[scalar-relativistic ωB97M-V] Cr + Ru system (two neutral atoms in free space), lowest-energy electronic solution found, vs. two non-interacting atoms (remark: not checked against measurements): energy relative to the separated atoms at R = 1.2 Å = 32.75 eV, energy relative to the separated atoms at R = 1.3 Å = 17.42 eV, energy relative to the separated atoms at R = 1.4 Å = 8.473 eV, energy relative to the separated atoms at R = 1.5 Å = 3.500 eV, energy relative to the separated atoms at R = 1.6 Å = 0.913 eV, energy relative to the separated atoms at R = 1.8 Å = -0.739 eV
[r²SCAN] Al-site In near the a-Al2O3/a-InGaZn4O7 interface, interface 1, depth 2.1 Å into a-Al2O3, 4 oxygen neighbors (remark: one site in one model; shallow levels aren't counted): Fermi-level-independent charge state in the band gap of amorphous InGaZn4O7 = 0.00 e
[r²SCAN] amorphous In-Ga-Zn oxide (In:Ga:Zn = 1:1:2), Zn atom (bonded to 4 O; 3.69 Å from the defect) at an O vacancy (charge 0; the missing O was bonded to 2 Ga and 1 Zn; nearest metals Ga at 1.5 Å, Ga at 1.8 Å, Ga at 3.2 Å, Zn at 3.3 Å and Zn at 3.4 Å) (remark: such values missed their lab check; a learned potential made the glass; includes a lasting rearrangement of the glass): C_Q(⁶⁷Zn) = -18.0 MHz, EFG asymmetry parameter η = 0.37
[CCSD(T)-corrected RPA+rSE//r2SCAN+rVV10] HCl on a β-Si3N4(0001) substrate with OH and NH areal densities of 6.0 and 6.0 nm⁻², respectively, molecularly adsorbed at 0.67 per nm² (remark: not checked against measurements; the surface is metastable, as it has a lower form): binding energy to the surface (negative if bound) = -0.25 eV
[DD-PBE0 on HSE06 geometries] InGaZnO4 in P2/m, Al on Ga's site next to a vacancy of Ga, Ga and Zn ordered in rows, charge -2, spin 1/2, about Cs symmetry: integrated spin density summed over all Al sites = -0.01 electrons, integrated spin density summed over all Ga sites = 0.00 electrons, integrated spin density summed over all In sites = 0.00 electrons, integrated spin density summed over all O sites = 1.01 electrons, integrated spin density summed over all Zn sites = 0.00 electrons
[r2SCAN-D4//ωB97X-D3(BJ)] negative-ion formation pathway Co(SiCl3) + e⁻ → SiCl3⁻ + Co in the gas phase (remark: not checked against measurements): thermodynamic threshold (T = 0 K) = -0.12 eV
[r2SCAN on HSE06 geometries] α-quartz SiO2 in P3_221, #154, Si-site Cu (Cu_Si), charge -2, spin 1/2, about C2 symmetry, nucleus: O with 1 Si at 1.56 Å and 1 Cu at 1.92 Å, 1.92 Å from the atom with the most spin, mean of 2 alike: e²qQ/h for ¹⁷O = -3.08 MHz, site spin magnetisation (Voronoi-cell integration) = 0.049 electrons
[LAK on r2SCAN geometries] amorphous oxide of In and Zn in the atomic ratio 1:2, O atom (neighbours Zn at 1.93 Å (which has 4 O), Zn at 1.93 Å (3 O), Zn at 1.95 Å (4 O), Zn at 2.06 Å (4 O); 3.12 Å from the defect) at an O vacancy (charge +1; the missing O was bonded to 1 In and 2 Zn; nearest metals Zn at 1.9 Å, Zn at 1.9 Å, In at 2.1 Å, Zn at 3.3 Å and Zn at 3.4 Å) (remark: not checked against measurements; a learned potential made the glass; this form is never the stable one in HSE06): ¹⁷O isotropic hyperfine coupling constant = -31.4 MHz, smallest-magnitude ¹⁷O A-tensor principal component = -21.9 MHz, oxygen-17 principal hyperfine parameter A of intermediate magnitude = -22.0 MHz, oxygen-17 principal hyperfine parameter A of largest magnitude = -50.2 MHz
[rev-vdW-DF2//r2SCAN+rVV10] amorphous Al2O3 film surface with an areal OH density of 7.2/nm², reaction AlMe3 → AlMe2* + Me* (AlMe3 = trimethylaluminium) at a full inhibitor layer of bis(dimethylamino)dimethylsilane (bound by SiMe2(NMe2)2 + H* → SiC4H12N* + C2H7N; 1.8 per nm²), less one molecule per cell,, surface cell area 1.11 nm² (remark: not checked against measurements; one patch of a glass that a learned potential made; the slab has a lower form): ΔE_TS (vs. separated reactants) = -1.21 eV, activation barrier from the adsorbed state = 0.36 eV, shift of the transition-state energy by the inhibitor, inhibited less uninhibited surface, each at its best site = -0.17 eV, E(adsorbed products) − E(separated reactants) = -1.69 eV
[PBEsol on rescaled r2SCAN geometries] NbP in I4_1md, #109, freestanding [110]-oriented nanowire, 1.25 nm in diameter,, 36 atoms per unit cell, composition Nb18P18 (remark: partly reconstructed from the ideal cut; functionals differ widely on its moments; its moments gain little, and may vanish with more k-points): density of states at the Fermi level = 0.471 states/(eV atom)
[r2SCAN+rVV10] Si(110) with a monolayer of H (one on each outermost Si atom), etch step (*Si)(*SiH)2SiF + F2(g) → (*Si)(*SiH)SiF2 + *SiHF (F2 breaking the Si-Si chain bond), cell area 1.25 nm² (remark: the molecule's second half may instead land elsewhere or escape): outward supercell dipole with surface-bound products minus that of the starting surface = -0.08 e Å
[LAK ΔSCF on r2SCAN geometries] a-In–Ga–Zn–O with cation ratio In:Ga:Zn = 2:1:1, In atom (with a share of the trapped electrons; neighbours O at 2.12, 2.18, 2.20 and 2.33 Å; nearest metal In at 2.98 Å; 1.92 Å from the defect) at an O vacancy (charge 0; the missing O was bonded to 4 In; nearest metals In at 1.7 Å, In at 1.9 Å, In at 2.4 Å, In at 2.7 Å and In at 3.6 Å) (remark: not checked against measurements; a learned potential made the glass): In 3d core-level shift (CLS) from the mean In binding energy in the pristine film = 0.03 eV
[r²SCAN] ZnO, O-site N (N_O), charge 0, Cs but nearly C3v symmetry, atom: the defect's N, with 4 Zn as neighbours: largest eigenvalue of the on-site force-constant matrix (all other atoms held fixed) = 13.9 eV/Å², on-site force constant along the intermediate principal axis (all other atoms fixed) = 12.9 eV/Å², self-force constant along the softest principal axis with the rest of the lattice frozen = 11.2 eV/Å²
[ωB97M-V//r2SCAN+rVV10] W(NtBu)2(NMe2)2 adsorbed on fluorinated monoclinic HfO2(-111), with 18.3 F per nm², coverage 0.57 per nm², intact (remark: not checked against measurements; the surface is metastable, as it has a lower form; a bond of the surface opens): binding energy to the surface (negative if bound) = -1.18 eV
[LAK on r2SCAN geometries] amorphous In2O3, O atom (bonded to 3 In; to 4 In without the defect; 3.86 Å from the defect) at interstitial H (charge -1; as a hydroxyl; nearest metals In at 2.6 Å, In at 2.7 Å, In at 2.8 Å, In at 2.9 Å and In at 2.9 Å) (remark: such values missed their lab check; a learned potential made the glass; it may ionize in a larger cell; metals trap two of the electrons, and in HSE06 such forms are almost never as stable as charge +1; includes a lasting rearrangement of the glass): ¹⁷O quadrupolar coupling constant C_Q = 2.30 MHz
[r2SCAN+rVV10] amorphous SiBCN containing 8 atomic percent hydrogen (modeled as Si28B24N54C8H10), reaction Si-C + H2O → Si-OH + H-C of one molecule with one Si-C bond, at one 2.01 Å bond picked as typical, with the attacked Si bonded to 2 N and 2 C, and the leaving C to 4 Si at angles of 91°, 115° and 117° to the bond, at the transition state (remark: the glass is a bond-switching model): Bader charge on the attacked Si atom = 2.95 e, Bader effective charge of the departing C atom = -2.57 e, partial charge (Bader) on the molecule's O = -1.47 e, q_Bader(transferred H) = 0.62 e
[r²SCAN] Rh in Fm-3m, #225, (111)[11-2] shear loading, all other σ_ij = 0: lowest phonon frequency on a small supercell's q-grid at shear strain γ = 12.2% (zone-center acoustic modes omitted, negative for an unstable mode) = 1.08 THz
[PBEsol on r2SCAN geometries] CuAl2 in I4/mcm, #140, Al-site Mo (Mo_Al), rich conditions defined by equilibrium with the elemental solids or by vacancy formation energies falling to zero, other intermetallic or compound phases disregarded (remark: not checked against measurements): solution energy of Mo under Cu-rich conditions, relative to bulk Mo = 0.61 eV, solution energy of Mo under Al-rich conditions, relative to bulk Mo = 0.87 eV
[PBEsol ΔSCF on HSE06 geometries] SiO2/Si(001) interface, added S atom (bonded to 1 H at 1.34 Å and 1 Si at 2.12 Å with an angle of 100°; 0.7 Å into the amorphous SiO2 from the interface) at a Si dangling bond (backed by three Si, a model of the Pb1 centre) with added SH (charge 0; 0.4 Å into the amorphous SiO2 from the interface) in a stack (remark: atoms' shifts narrowly missed their lab check; one small model of the interface): S 2p3/2 binding energy relative to the Si valence band maximum, calibrated to one experimental peak = 162.15 eV
[detailed balance with unit sticking on optB88-vdW//rev-vdW-DF2] adsorbed Al(CH3)3 on Ru(10-11) (remark: the same calculation in rev-vdW-DF2 missed its lab check on binding energies; some starts fell apart, so it may be short-lived): log10 of the thermal desorption rate constant k_des in s⁻¹ at 200 °C = -5.2, log10 of the thermal desorption rate constant k_des in s⁻¹ at 300 °C = -1.2, log10 of the thermal desorption rate constant k_des in s⁻¹ at 400 °C = 1.6
[PBEsol + non-self-consistent spin-orbit coupling on rescaled r2SCAN geometries] TaN in P-6m2, #187, freestanding 1.88 nm thick membrane with (0001) surface orientation, made, 13 atomic layers, Ta-terminated on both sides, T = 300 K, transport along [11-20] (remark: not checked against measurements; functionals differ widely on its moments): width-normalized ballistic conductance = 8.37 G₀/nm, specific ballistic conductance G_b/A = 0.347 ×10¹⁵ S/m², ballistic conductance per area normalized to the bulk value = 18.3, ratio of electrical conductivity to that of the bulk for a common constant relaxation time = 17.6
[PBEsol (partly with r2SCAN force constants) + T-matrix and Boltzmann transport] 4H-SiC in P6_3mc, #186, interstitial F (F_i), 4H host, orientation-averaged, defect in the -1 charge state, scattering by free electrons and holes omitted (remark: the same calculation in r2SCAN missed its lab check on dopants that give free carriers; the defect's scattering is probably a little low; from a small supercell, whose images affect the defect strongly): lattice contribution to the thermal conductivity at 300 K with 1 × 10¹⁷ defects per cm³ = 425 W m⁻¹ K⁻¹, phononic thermal conductivity at 300 K with 1 × 10¹⁸ defects per cubic centimeter = 423 W m⁻¹ K⁻¹, phononic thermal conductivity at 300 K with 1 × 10¹⁹ defects per cubic centimetre = 401 W m⁻¹ K⁻¹, lattice thermal conductivity (LTC) with 1 × 10^20 defects/cm^3 at T = 300 K = 291 W m⁻¹ K⁻¹, κ_ph (T = 300 K, n_def = 1 × 10²¹ cm⁻³) = 130 W m⁻¹ K⁻¹
[r²SCAN] V_O near the a-SiO2/a-InGaZnO4 interface, a-SiO2 side, 1.6 Å from interface 1, local coordination 2 Si + 1 Zn (remark: one site in one model; one charge is only metastable; a nearby site is lower; a lower state of another sort isn't counted; the same calculation in HSE06 missed its lab check): thermodynamic transition level ε(+2/+1) relative to the valence band maximum of amorphous InGaZnO4 = 3.90 eV
[r²SCAN] amorphous oxide of Ga and Zn in the atomic ratio 2:1, O atom (bonded to 1 Ga and 2 Zn; 3.62 Å from the defect) at interstitial H (charge -1; as H on metal; nearest metals Ga at 1.7 Å, Ga at 1.8 Å, Ga at 3.2 Å, Ga at 3.3 Å and Ga at 3.6 Å) (remark: such values missed their lab check; a learned potential made the glass; usually not the lowest form at this charge; includes a lasting rearrangement of the glass): ¹⁷O quadrupolar coupling constant C_Q = 4.89 MHz, EFG asymmetry parameter η = 0.63
[CCSD(T)//ωB97X-D3(BJ)] gas-phase dissociative attachment (e + Te(SiH3)Cl → SiH3⁻ + TeCl) (remark: not checked against measurements): thermodynamic threshold (T = 0 K) = 1.11 eV
[RPBE//rev-vdW-DF2] an adlayer of atomic Mo on Si-terminated tetragonal MoSi2(112), 1.24 nm² cell (remark: not checked against measurements; the surface itself rearranges; lies above a mixture of thinner and denser layers in rev-vdW-DF2; may be far too high, as forms that rebuild the surface were set aside): mean energy of formation per adsorbate from Mo(s) at 14.5 per nm² = 0.56 eV
[r2SCAN-D4/SMD//B3LYP-D4 with 12 explicit outer waters] protolytic equilibrium [Si(C4H5O6)(OH)3] ⇌ [Si(C4H4O6)(OH)3]⁻ + H⁺ in aqueous medium, ligand, in any protonation state: L-tartrate (remark: the same calculation in ωB97M-V/SMD missed its lab check; the method's mean absolute error on like measurements is 2.6 log units): pKa (25 °C) = 3.4
[r²SCAN] TiN (100) (bare starting surface, added chlorine coverage 11.2 nm⁻²), recoil ejection of Cl from the surface, outermost Cl atom with 1 Cl-Ti bond to the surface, recoil along the outward surface normal, 0.71 nm² cell, 0 K: pre-recoil Cl–Ti bond distance between the kicked species and the surface = 2.28 Å, initial Bader charge of the Cl recoil atom = -0.55 e, pre-recoil average Bader net charge of the titanium atoms bonded to it = 1.92 e
[r²SCAN] F_O defect in a-In-Ga-O (In/Ga = 1/2), O site originally coordinated by three Ga atoms at 1.88, 1.91 and 1.95 Å (remark: a learned potential made the glass; not checked against measurements; one site in one model; in a larger cell the conduction band may take its electrons): charge-state transition level (1+/1-) under the CBM = -1.04 eV
[HSE06-D3//r2SCAN+rVV10] thiophene adsorbed on Si0.5Ge0.5(100)-(2×1), with one H on each dimer atom, molecularly adsorbed at 0.82 per nm² (remark: not checked against measurements; one random arrangement of the alloy): binding energy to the surface (negative if bound) = -0.44 eV
[ωB97M-V//ωB97X-D3(BJ)] the gas-phase dissociation MoHF5⁻ → MoF5 + H⁻ (remark: not checked against measurements): reaction energy for dissociation at 0 K = 4.12 eV
[harmonic transition-state theory on rev-vdW-DF2] reaction MoHCp2* → MoH(Cp)* + (Cp)* on Si-terminated Mo3Si(110) (remark: this method missed its lab check on barriers): 200 °C forward rate constant, log10(k/s⁻¹) = 12.2, 300 °C forward rate constant, log10(k/s⁻¹) = 12.2, 400 °C forward rate constant, log10(k/s⁻¹) = 12.3, log10 of the reverse reaction rate per site in s⁻¹ at unit coverages and 300 °C = 0.8